Computed values

When HfNb2Ru3 [P4/mmm] is calculated with PET-OMat-S (machine-learned potential) (remark: doubtful: the cell is unstable against strain in DFT), the second-order elastic constant C44 is 69.43 GPa, the Poisson's ratio (Voigt–Reuss–Hill average) is 0.391, the v_L (polycrystal) is 4.987 km/s, the polycrystalline shear wave velocity is 2.111 km/s and the Θ_D (elastic) is 279.9 K.

We ran PET-MAD-S 1.6 (machine-learned potential) on CaIn2O4 [Fd-3m] and found that its volume is 14.2 Å3/atom.